First-principles data

the 180° domain wall on (10-10) in R3c LiTaO3, the X wall, at -3% biaxial strain across the polar axis by r²SCAN -> domain wall thickness 2ξ from a hyperbolic tangent fit 1.8 Å